Simulation summary

PBEsol predicts that Sr2ZrPtO6 in I4/m has a calculated min. direct gap of 1.651 eV.

PET-OMat-S (machine-learned potential) predicts that HfIrSb in P-42m has a G_Hill of 62.30 GPa, a VRH-averaged elastic modulus E of 163.3 GPa, a max. Γ phonon freq. (computed cell) of 197.8 cm^-1, an energy relative to the F-43m ordering of 225.0 meV atom⁻¹, a Poisson's ratio (Hill) of 0.310 and a longitudinal sound velocity v_l (polycrystalline) of 4.248 km/s.